PET-OMat-S (machine-learned potential) predicts that Ge$_5$C$_7$ in Cm (4 GPa) has a volume of 12.3 Å³ per atom.

SevenNet-0 (machine-learned potential) gives Ta$_4$NiAl$_{11}$ in C222 (+2% equibiaxial strain in (001)) an energy relative to the unstrained cell of 8.335 meV/atom and a mean in-plane stress, positive in tension of 4.176 GPa.